Calculated properties

[HSE12s+SOC] Pt₄MgGa₅ [Cm] (remark: doubtful: it includes the strain energy of another functional's geometry): alloy formation enthalpy from the P3̄m1 parent compounds Pt₂Mg₃ and Pt₂Ga₃ = -37.35 meV per atom